First-principles data

With HISS, we obtain for Rb$_3$MnCl$_5$ (I4/mcm) a G$_{Hill}$ of 7.39 GPa, a Young's modulus (Voigt–Reuss–Hill average) of 18.61 GPa, a second-order elastic constant C$_{11}$ of 19.00 GPa, a second-order elastic constant C$_{12}$ of 7.38 GPa, a second-order elastic constant C$_{13}$ of 10.59 GPa and a second-order elastic constant C$_{33}$ of 22.06 GPa.
Calculations on LaCo$_6$As$_2$ (P4/mmm) with PET-OMat-S (machine-learned potential) yield a G$_{Hill}$ of 47.45 GPa, a Young's modulus (Voigt–Reuss–Hill average) of 125.4 GPa, a second-order elastic constant C$_{11}$ of 209.7 GPa, a second-order elastic constant C$_{12}$ of 39.13 GPa, a second-order elastic constant C$_{13}$ of 106.3 GPa and a second-order elastic constant C$_{33}$ of 133.9 GPa.
With PET-OMat-S (machine-learned potential), we obtain for NbB4 (Immm) a G$_{Hill}$ of 174.8 GPa, a Young's modulus (Voigt–Reuss–Hill average) of 418.1 GPa, a ν (Hill average) of 0.196, a polycrystalline P-wave velocity of 9.709 km s⁻¹, a polycrystalline shear wave velocity of 5.970 km s⁻¹ and an elastic-constant Debye temperature T$_D$ of 935.3 K.
With PET-OMAD-S (machine-learned potential), we obtain for YSn$_2$N$_3$ (I4/mmm) a G$_{Hill}$ of 66.53 GPa, a Young's modulus (Voigt–Reuss–Hill average) of 171.8 GPa, a second-order elastic constant C$_{11}$ of 258.6 GPa, a second-order elastic constant C$_{12}$ of 75.17 GPa, a second-order elastic constant C$_{13}$ of 92.98 GPa and a second-order elastic constant C$_{33}$ of 199.9 GPa.
With PET-MAD-S 1.6 (machine-learned potential), we obtain for NbPd$_2$Au (R$\bar{3}$m) a G$_{Hill}$ of 17.25 GPa, a Young's modulus (Voigt–Reuss–Hill average) of 49.73 GPa, a second-order elastic constant C$_{11}$ of 168.0 GPa, a second-order elastic constant C$_{12}$ of 143.7 GPa, a second-order elastic constant C$_{13}$ of 109.3 GPa and a second-order elastic constant C$_{33}$ of 216.8 GPa.
With PET-MAD-S 1.6 (machine-learned potential), we obtain for In$_4$NPSb$_2$ (R3m) a G$_{Hill}$ of 18.31 GPa, a Young's modulus (Voigt–Reuss–Hill average) of 49.42 GPa, a second-order elastic constant C$_{11}$ of 73.68 GPa, a second-order elastic constant C$_{12}$ of 42.57 GPa, a second-order elastic constant C$_{13}$ of 38.39 GPa and a second-order elastic constant C$_{33}$ of 113.2 GPa.
Calculations on Fe2Zn3Ge (P63/mmc) with SevenNet-l3i5 (machine-learned potential) yield a G$_{Hill}$ of 21.74 GPa, a Young's modulus (Voigt–Reuss–Hill average) of 62.08 GPa, a second-order elastic constant C$_{11}$ of 169.6 GPa, a second-order elastic constant C$_{12}$ of 109.2 GPa, a second-order elastic constant C$_{13}$ of 129.8 GPa and a second-order elastic constant C$_{33}$ of 254.7 GPa.
With GGA-PBEsol, we obtain for PbMnWO6 (P312) a G$_{Hill}$ of 47.45 GPa, a Young's modulus (Voigt–Reuss–Hill average) of 124.1 GPa, a second-order elastic constant C$_{11}$ of 230.6 GPa, a second-order elastic constant C$_{12}$ of 107.2 GPa, a second-order elastic constant C$_{13}$ of 66.29 GPa and a second-order elastic constant C$_{33}$ of 112.2 GPa.
With SevenNet-l3i5 (machine-learned potential), we obtain for Sc$_2$Pt$_8$Bi (P4/mmm) a G$_{Hill}$ of 38.32 GPa, a Young's modulus (Voigt–Reuss–Hill average) of 105.2 GPa, a second-order elastic constant C$_{11}$ of 207.3 GPa, a second-order elastic constant C$_{12}$ of 127.3 GPa, a second-order elastic constant C$_{13}$ of 102.9 GPa and a second-order elastic constant C$_{33}$ of 175.0 GPa.
With SevenNet-l3i5 (machine-learned potential), we obtain for Zr4C3 (R-3m) a G$_{Hill}$ of 94.54 GPa, a Young's modulus (Voigt–Reuss–Hill average) of 239.5 GPa, a second-order elastic constant C$_{11}$ of 341.9 GPa, a second-order elastic constant C$_{12}$ of 98.72 GPa, a second-order elastic constant C$_{13}$ of 94.54 GPa and a second-order elastic constant C$_{33}$ of 285.9 GPa.
With GGA-PBEsol, we obtain for Rb$_4$NaAgLi$_2$Te$_4$ (I$\bar{4}$2m) a G$_{Hill}$ of 10.34 GPa, a Young's modulus (Voigt–Reuss–Hill average) of 26.52 GPa, a second-order elastic constant C$_{11}$ of 37.58 GPa, a second-order elastic constant C$_{12}$ of 8.44 GPa and a second-order elastic constant C$_{13}$ of 15.20 GPa.
With PET-OMat-S (machine-learned potential), we obtain for W5V2 (I4/mmm) a G$_{Hill}$ of 98.64 GPa, a Young's modulus (Voigt–Reuss–Hill average) of 262.6 GPa, a second-order elastic constant C$_{11}$ of 422.7 GPa, a second-order elastic constant C$_{12}$ of 176.7 GPa, a second-order elastic constant C$_{13}$ of 177.0 GPa and a second-order elastic constant C$_{33}$ of 424.4 GPa.
With r²SCAN, we obtain for Cd$_4$MgS$_4$Te (Imm2) a G$_{Hill}$ of 16.50 GPa, a Young's modulus (Voigt–Reuss–Hill average) of 45.04 GPa, a ν (Hill average) of 0.365, a polycrystalline P-wave velocity of 4.127 km s⁻¹ and a polycrystalline shear wave velocity of 1.902 km s⁻¹.
With MACE-MPA-0+D3(BJ) (machine-learned potential), we obtain for aluminum monoxide (AlO) (P4$_1$2$_1$2) a G$_{Hill}$ of 37.43 GPa, a Young's modulus (Voigt–Reuss–Hill average) of 100.4 GPa, a second-order elastic constant C$_{11}$ of 114.8 GPa, a second-order elastic constant C$_{12}$ of 86.88 GPa, a second-order elastic constant C$_{13}$ of 92.99 GPa and a second-order elastic constant C$_{33}$ of 217.8 GPa.
With MACE-MPA-0 (machine-learned potential), we obtain for Ge7Si6C (R3m) a G$_{Hill}$ of 39.35 GPa, a Young's modulus (Voigt–Reuss–Hill average) of 100.5 GPa, a second-order elastic constant C$_{11}$ of 136.9 GPa, a second-order elastic constant C$_{12}$ of 51.96 GPa, a second-order elastic constant C$_{13}$ of 39.50 GPa and a second-order elastic constant C$_{33}$ of 139.9 GPa.
Calculations on ZrIrPb (P$\bar{6}$2m) with PET-MAD-S 1.6 (machine-learned potential) yield a G$_{Hill}$ of 25.00 GPa, a Young's modulus (Voigt–Reuss–Hill average) of 71.02 GPa, a second-order elastic constant C$_{11}$ of 183.8 GPa, a second-order elastic constant C$_{12}$ of 171.1 GPa, a second-order elastic constant C$_{13}$ of 119.2 GPa and a second-order elastic constant C$_{33}$ of 171.4 GPa.
Calculations on BiTlF6 (R-3) with PET-MAD-S 1.6 (machine-learned potential) yield a G$_{Hill}$ of 11.39 GPa, a Young's modulus (Voigt–Reuss–Hill average) of 28.58 GPa, a second-order elastic constant C$_{11}$ of 24.44 GPa, a second-order elastic constant C$_{12}$ of 8.43 GPa, a second-order elastic constant C$_{13}$ of 20.79 GPa and a second-order elastic constant C$_{33}$ of 58.52 GPa.
With GGA-PBEsol, we obtain for LaTiNbO6 (P-31c) a G$_{Hill}$ of 53.99 GPa, a Young's modulus (Voigt–Reuss–Hill average) of 144.2 GPa, a second-order elastic constant C$_{11}$ of 273.5 GPa, a second-order elastic constant C$_{12}$ of 139.8 GPa and a second-order elastic constant C$_{13}$ of 96.82 GPa.
With MACE-MPA-0 (machine-learned potential), we obtain for Y6Sc2O (Fm-3m) a G$_{Hill}$ of 25.80 GPa, a Young's modulus (Voigt–Reuss–Hill average) of 66.94 GPa, a second-order elastic constant C$_{11}$ of 70.87 GPa, a second-order elastic constant C$_{12}$ of 47.11 GPa, a second-order elastic constant C$_{44}$ of 43.06 GPa and a ν (Hill average) of 0.297.
With PET-OMat-S (machine-learned potential), we obtain for Co$_2$Hf$_3$Si$_4$ (C2/m) a G$_{Hill}$ of 76.87 GPa, a Young's modulus (Voigt–Reuss–Hill average) of 199.3 GPa, a ν (Hill average) of 0.296, a polycrystalline P-wave velocity of 5.318 km s⁻¹, a polycrystalline shear wave velocity of 2.862 km s⁻¹ and an elastic-constant Debye temperature T$_D$ of 385.3 K.
With SevenNet-0 (machine-learned potential), we obtain for FeRhAl2 (P4/mmm) (on the lattice of FeCoAl2) a G$_{Hill}$ of 85.76 GPa, a Young's modulus (Voigt–Reuss–Hill average) of 235.9 GPa, a second-order elastic constant C$_{11}$ of 370.5 GPa, a second-order elastic constant C$_{12}$ of 294.5 GPa, a second-order elastic constant C$_{13}$ of 283.3 GPa and a second-order elastic constant C$_{33}$ of 377.6 GPa.
Calculations on BaAsP$_2$ (P$\bar{1}$) with GGA-PBEsol yield a G$_{Hill}$ of 24.17 GPa, a Young's modulus (Voigt–Reuss–Hill average) of 61.45 GPa, a ν (Hill average) of 0.271, a polycrystalline P-wave velocity of 4.097 km s⁻¹ and a polycrystalline shear wave velocity of 2.296 km s⁻¹.
Calculations on CaCu$_3$Si$_2$ (C2/m) with SevenNet-0 (machine-learned potential) yield a G$_{Hill}$ of 29.10 GPa, a Young's modulus (Voigt–Reuss–Hill average) of 78.32 GPa, an energy per atom referenced to the P6/mmm structure of -37.06 meV/atom, a ν (Hill average) of 0.346, a polycrystalline P-wave velocity of 4.936 km s⁻¹ and a polycrystalline shear wave velocity of 2.397 km s⁻¹.
With PET-MAD-S 1.6 (machine-learned potential), we obtain for NbAuIn (P6$_3$/mmc) a G$_{Hill}$ of 53.20 GPa, a Young's modulus (Voigt–Reuss–Hill average) of 143.2 GPa, a second-order elastic constant C$_{11}$ of 237.3 GPa, a second-order elastic constant C$_{12}$ of 150.3 GPa, a second-order elastic constant C$_{13}$ of 91.66 GPa and a second-order elastic constant C$_{33}$ of 255.1 GPa.
Calculations on Hf$_5$Os$_4$Co (P4/mmm) with MACE-MPA-0 (machine-learned potential) yield a G$_{Hill}$ of 97.51 GPa, a Young's modulus (Voigt–Reuss–Hill average) of 253.3 GPa, a second-order elastic constant C$_{11}$ of 355.0 GPa, a second-order elastic constant C$_{12}$ of 145.8 GPa, a second-order elastic constant C$_{13}$ of 143.4 GPa and a second-order elastic constant C$_{33}$ of 319.1 GPa.
Calculations on Hg$_3$BeS$_2$Se$_2$ (Cmm2) with r²SCAN yield a G$_{Hill}$ of 20.40 GPa, a Young's modulus (Voigt–Reuss–Hill average) of 54.94 GPa, a ν (Hill average) of 0.346, a polycrystalline P-wave velocity of 3.491 km s⁻¹ and a polycrystalline shear wave velocity of 1.692 km s⁻¹.
Calculations on SrPdCuAsSb (P4/nmm) with GGA-PBEsol yield a G$_{Hill}$ of 28.17 GPa, a Young's modulus (Voigt–Reuss–Hill average) of 76.09 GPa, a second-order elastic constant C$_{11}$ of 122.6 GPa, a second-order elastic constant C$_{12}$ of 64.03 GPa, a second-order elastic constant C$_{13}$ of 64.82 GPa and a second-order elastic constant C$_{33}$ of 132.3 GPa.
Calculations on MnFeCo$_2$Pt$_4$ (Pmm2) with SevenNet-0 (machine-learned potential) yield a G$_{Hill}$ of 44.87 GPa, a Young's modulus (Voigt–Reuss–Hill average) of 122.5 GPa, a ν (Hill average) of 0.365, a polycrystalline P-wave velocity of 3.734 km s⁻¹, a polycrystalline shear wave velocity of 1.722 km s⁻¹ and an elastic-constant Debye temperature T$_D$ of 240.6 K.
With MACE-MPA-0 (machine-learned potential), we obtain for Lu$_2$Pt$_3$PdGa$_2$ (P3m1) a G$_{Hill}$ of 39.72 GPa, a Young's modulus (Voigt–Reuss–Hill average) of 107.6 GPa, a second-order elastic constant C$_{11}$ of 179.1 GPa, a second-order elastic constant C$_{12}$ of 113.9 GPa, a second-order elastic constant C$_{13}$ of 83.13 GPa and a second-order elastic constant C$_{33}$ of 189.6 GPa.
With MEAM (force field), we obtain for Mn$_5$Fe$_2$Co$_7$ (P4/mmm) a G$_{Hill}$ of 45.24 GPa, a Young's modulus (Voigt–Reuss–Hill average) of 125.5 GPa, a second-order elastic constant C$_{11}$ of 198.0 GPa, a second-order elastic constant C$_{12}$ of 185.0 GPa, a second-order elastic constant C$_{13}$ of 174.6 GPa and a second-order elastic constant C$_{33}$ of 210.0 GPa.
Calculations on SrCa$_4$Bi$_2$O$_2$ (Pmm2) with r²SCAN yield a G$_{Hill}$ of 32.84 GPa, a Young's modulus (Voigt–Reuss–Hill average) of 81.61 GPa, a ν (Hill average) of 0.242, a polycrystalline P-wave velocity of 4.351 km s⁻¹ and a polycrystalline shear wave velocity of 2.537 km s⁻¹.
Calculations on W$_8$Pt (I4/mmm) with EAM (force field) yield a G$_{Hill}$ of 137.1 GPa, a Young's modulus (Voigt–Reuss–Hill average) of 354.3 GPa, a second-order elastic constant C$_{11}$ of 450.5 GPa, a second-order elastic constant C$_{12}$ of 204.3 GPa, a second-order elastic constant C$_{13}$ of 196.2 GPa and a second-order elastic constant C$_{33}$ of 463.2 GPa.